PtAg [P63/mmc], on the lattice of CoAg by DFT-PBE => Fermi velocity averaged over the Fermi surface 9.203 10⁵ m/s
Fe2PdNi [P4/mmm], +1.5% biaxial strain in the (001) plane by DFT-PBEsol (remark: doubtful) => Fermi velocity averaged over the Fermi surface 4.603 10⁵ m/s
ordered In0.75Ga0.25 [Cmmm] by DFT-PBEsol (remark: doubtful) => Fermi velocity averaged over the Fermi surface 10.68 10⁵ m/s
hcp cadmium [P63/mmc], -3% biaxial strain in the (10-10) plane by revPBE+D3(BJ) (remark: doubtful) => Fermi velocity averaged over the Fermi surface 12.98 10⁵ m/s
S [Pm-3m] by DFT (LDA) (remark: doubtful) => Fermi velocity averaged over the Fermi surface 15.07 10⁵ m/s, G_Hill 19.43 GPa, Young's modulus (Voigt–Reuss–Hill average) 54.83 GPa, elastic stiffness constant C11 156.7 GPa, elastic stiffness constant C12 74.81 GPa, isotropic Poisson ratio (VRH) 0.410; vs experimental value: S (Fddd): Young's modulus = 19.5 GPa; S (amorphous, glassy): Poisson's ratio = 0.379 (273 K); S (orthorhombic, Fddd): shear modulus = 5.3 GPa (single crystal, 298 K, isotropic aggregate value)
simple cubic antimony by DFT (LDA) => Fermi velocity averaged over the Fermi surface 16.21 10⁵ m/s
Pt2GeSi [P4/mmm], on the lattice of Ru2GeSi by DFT-PBE (remark: doubtful) => Fermi velocity averaged over the Fermi surface 9.780 10⁵ m/s
NaPb [P4/mmm] by AM05 (remark: doubtful) => Fermi velocity averaged over the Fermi surface 9.787 10⁵ m/s
L12 NiAu3 by DFT-r2SCAN => Fermi velocity averaged over the Fermi surface 4.825 10⁵ m/s
GaSnAs2 [R-3m], at 7.5 GPa by DFT-PBEsol (remark: doubtful) => Fermi velocity averaged over the Fermi surface 9.973 10⁵ m/s
AgAl3 [Cmmm], on the lattice of CuAl3 by DFT-r2SCAN (remark: doubtful) => Fermi velocity averaged over the Fermi surface 10.27 10⁵ m/s
HfZrCSe [R3m] by WC (remark: doubtful) => Fermi velocity averaged over the Fermi surface 5.439 10⁵ m/s
InAs [Pmmn] by DFT (LDA) (remark: doubtful) => Fermi velocity averaged over the Fermi surface 9.835 10⁵ m/s
NaZn2 [P6/mmm], at 8 GPa by DFT (LDA) (remark: doubtful) => Fermi velocity averaged over the Fermi surface 9.788 10⁵ m/s
BiBPAs [R3m] by PBE+D3 (remark: doubtful) => Fermi velocity averaged over the Fermi surface 5.945 10⁵ m/s
4H-gold [P63/mmc] by RPBE => Fermi velocity averaged over the Fermi surface 13.40 10⁵ m/s
zirconium diselenide [Fm-3m] by DFT-PBEsol => Fermi velocity averaged over the Fermi surface 3.396 10⁵ m/s
AgAlNCl [R3m] by vdW-DF-cx (remark: doubtful) => Fermi velocity averaged over the Fermi surface 2.283 10⁵ m/s
LiAg2Bi [Fm-3m] by DFT (LDA) => Fermi velocity averaged over the Fermi surface 7.784 10⁵ m/s
Cu2InSb [P4/mmm], on the lattice of Ag2InSb by DFT-PBEsol => Fermi velocity averaged over the Fermi surface 9.056 10⁵ m/s
TaNbAsP [Imm2], +1.5% biaxial strain in the (001) plane by DFT-PBE => Fermi velocity averaged over the Fermi surface 3.311 10⁵ m/s, strain energy 7.724 meV atom⁻¹, average in-plane stress (tensile positive) 4.970 GPa
TaNbP2 [Pmm2], -0.8% uniaxial strain along [010] by DFT-PBEsol (remark: doubtful) => Fermi velocity averaged over the Fermi surface 3.361 10⁵ m/s
Co2Cu [P-3m1] by DFT-PBEsol => Fermi velocity averaged over the Fermi surface 3.690 10⁵ m/s, degree of spin polarisation around EF -56.02 %, max. atomic spin moment ms 1.578 μB
ordered YTe0.5Se0.5 [R-3m] by DFT-r2SCAN (remark: doubtful) => Fermi velocity averaged over the Fermi surface 4.848 10⁵ m/s
HfWSbP [Imm2], +2.4% biaxial strain in the (001) plane by DFT-r2SCAN (remark: doubtful) => Fermi velocity averaged over the Fermi surface 3.653 10⁵ m/s
TaVP2 [Imm2] by rVV10 => Fermi velocity averaged over the Fermi surface 2.538 10⁵ m/s
ordered Zr0.5Ti0.5Ge [R-3m], -0.8% uniaxial strain along [0001] by rev-vdW-DF2 (remark: doubtful) => Fermi velocity averaged over the Fermi surface 3.735 10⁵ m/s
CuAgO [F-43m] by AM05 => Fermi velocity averaged over the Fermi surface 1.267 10⁵ m/s
indium [Im-3m] by r²SCAN+rVV10 (remark: doubtful) => Fermi velocity averaged over the Fermi surface 16.12 10⁵ m/s
rock-salt tin antimonide [Fm-3m] by DFT-PBE => Fermi velocity averaged over the Fermi surface 12.66 10⁵ m/s, G_Hill 26.52 GPa, Young's modulus (Voigt–Reuss–Hill average) 67.51 GPa, elastic stiffness constant C11 117.0 GPa, elastic stiffness constant C12 15.71 GPa, elastic stiffness constant C44 16.67 GPa
ordered Hg0.75Zn0.25 [Pm-3m] by DFT-r2SCAN (remark: doubtful) => Fermi velocity averaged over the Fermi surface 12.46 10⁵ m/s
Mo2Cr [P-3m1] by DFT-PBEsol (remark: doubtful) => Fermi velocity averaged over the Fermi surface 5.023 10⁵ m/s